With rev-vdW-DF2, we obtain for the (100) surface of Ga3Al2Sb5 in C2 (9.7 Å film) (remark: doubtful: it includes the strain energy of another functional's geometry) a surface energy of 0.76 J/m². With EAM (force field), we obtain for a tetragonal Pt$_5$Ni$_4$Cu(110) slab in P4/mmm, No. 123 (thickness t = 7.6 Å) a surface energy of 2.48 J/m². Calculations on a rhombohedral MgSc$_2$O(11$\bar{2}$0) slab in R3m, No. 160 (thickness t = 6.4 Å) with DFT-PBEsol yield a surface energy of 1.21 J/m². Calculations on a cubic Sc$_2$CoGa(110) slab in Fm$\bar{3}$m, No. 225 (thickness t = 6.8 Å) with PBEsol+SOC (remark: not the ground state) yield a surface energy of 1.49 J/m². With DFT-HSE06, we obtain for the (001) surface of In2GaSb3 in C2/m (16.8 Å film) (remark: doubtful: it includes the strain energy of another functional's geometry) a surface energy of 0.21 J/m². With PBEsol+U, we obtain for the (11-20) surface of PdNiF6 in R-3 (9.8 Å film) (remark: doubtful: it includes the strain energy of another functional's geometry) a surface energy of 0.87 J/m². With HISS, we obtain for a rhombohedral ordered W$_{0.625}$Mo$_{0.375}$(10$\bar{1}$0) slab in R32, No. 155 (thickness t = 10.2 Å) (remark: doubtful: it includes the strain energy of another functional's geometry) a surface energy of 4.07 J/m². With DFT-PBEsol, we obtain for the (111) surface of Pt3In8Ga in Pm-3m (3.7 Å film) a surface energy of 0.77 J/m². With DFT-r2SCAN, we obtain for the (110) surface of Ca2La3Ir2 in C2/m (7.5 Å film) a surface energy of 0.83 J/m². Calculations on a tetragonal Ti$_5$Rh$_4$Pt(110) slab in P4/mmm, No. 123 (thickness t = 6.1 Å) with DFT (LDA) (remark: doubtful: it includes the strain energy of another functional's geometry) yield a surface energy of 2.48 J/m². Calculations on a rhombohedral Nb$_3$PdS$_6$(11$\bar{2}$0) slab in R$\bar{3}$, No. 148 (thickness t = 11.6 Å) with r2SCAN+D3(BJ) yield a surface energy of 0.68 J/m². With DFT-HSE06, we obtain for an orthorhombic Ir$_2$Ni(010) slab in Immm, No. 71 (thickness t = 12.9 Å) (remark: doubtful: it includes the strain energy of another functional's geometry) a surface energy of 3.04 J/m². Calculations on the (11-20) surface of Ti2AgAl3 in P3m1 (8.7 Å film) with PET-OMat-S (machine-learned potential) yield a surface energy of 1.28 J/m². With DFT-r2SCAN, we obtain for the (100) surface of TiTaSb in I4/mmm (4.0 Å film) a surface energy of 1.74 J/m². Calculations on a hexagonal Pd$_6$AlSn$_2$(10$\bar{1}$0) slab in P$\bar{6}$2m, No. 189 (thickness t = 12.1 Å) with DFT-HSE06 (remark: doubtful: it includes the strain energy of another functional's geometry) yield a surface energy of 1.30 J/m². With MS1, we obtain for the (101) surface of ScV2 in I4/mmm (9.0 Å film) (remark: doubtful: it includes the strain energy of another functional's geometry) a surface energy of 2.04 J/m². Calculations on a trigonal MgBe$_2$P$_2$(11$\bar{2}$0) slab in P$\bar{3}$m1, No. 164 (thickness t = 5.4 Å) with SevenNet-0+D3(BJ) (machine-learned potential) yield a surface energy of 1.30 J/m². Calculations on a trigonal YbZn$_2$As$_2$(11$\bar{2}$0) slab in P$\bar{3}$m1, No. 164 (thickness t = 8.3 Å) with DFT-HSE06 (remark: doubtful: it includes the strain energy of another functional's geometry) yield a surface energy of 0.72 J/m². With DFT (LDA), we obtain for a cubic MgCuP(110) slab in F$\bar{4}$3m, No. 216 (thickness t = 4.1 Å) (remark: doubtful: it includes the strain energy of another functional's geometry) a surface energy of 0.83 J/m². With DFT (LDA), we obtain for an orthorhombic CdGaNO(010) slab in Pca2$_1$, No. 29 (thickness t = 13.8 Å) (remark: doubtful: it includes the strain energy of another functional's geometry) a surface energy of 1.10 J/m². With DFT-r2SCAN, we obtain for an orthorhombic Ag$_5$Al(010) slab in Cmmm, No. 65 (thickness t = 6.0 Å) a surface energy of 1.07 J/m². With DFT-PBEsol, we obtain for a hexagonal Au$_3$Cu(10$\bar{1}$0) slab in P6$_3$/mmc, No. 194 (thickness t = 9.7 Å) a surface energy of 1.12 J/m². Calculations on the (10-10) surface of YScPd2Ga2 in P-3m1 (11.4 Å film) with PET-OMat-S (machine-learned potential) yield a surface energy of 1.47 J/m². Calculations on the (10-10) surface of LiGaPb2O6 in P-31m (18.7 Å film) with MACE-MPA-0 (machine-learned potential) yield a surface energy of 0.97 J/m². Calculations on the (010) surface of In5N2AsSb2 in Cm (8.0 Å film) with DFT-HSE06 (remark: doubtful: it includes the strain energy of another functional's geometry) yield a surface energy of 0.35 J/m². With BEEF-vdW, we obtain for a tetragonal WPt$_4$Cu$_3$(100) slab in I4/mmm, No. 139 (thickness t = 9.7 Å) (remark: doubtful: it includes the strain energy of another functional's geometry) a surface energy of 1.97 J/m². With r2SCAN+D3(BJ), we obtain for the (010) surface of Cd2OS in Cm (5.8 Å film) a surface energy of 0.76 J/m². With DFT-r2SCAN, we obtain for a tetragonal Sr$_8$Ca(100) slab in I4/mmm, No. 139 (thickness t = 12.4 Å) a surface energy of 0.45 J/m². Calculations on the (11-20) surface of HgZn3S3Te in P3m1 (10.0 Å film) with DFT-HSE06 yield a surface energy of 0.16 J/m². Calculations on an orthorhombic lithium metasilicate(110) slab in Cmc2$_1$, No. 36 (thickness t = 14.0 Å) with PBEsol+D3(BJ) (remark: doubtful: it includes the strain energy of another functional's geometry) yield a surface energy of 1.34 J/m². With r2SCAN+D3(BJ)-ATM, we obtain for a hexagonal ZrCuAl(10$\bar{1}$0) slab in P$\bar{6}$2m, No. 189 (thickness t = 22.7 Å) a surface energy of 2.40 J/m². Calculations on an orthorhombic Sr$_2$Pd$_3$(110) slab in Cmce, No. 64 (thickness t = 9.7 Å) with DFT-HSE06 (remark: doubtful: it includes the strain energy of another functional's geometry) yield a surface energy of 0.93 J/m².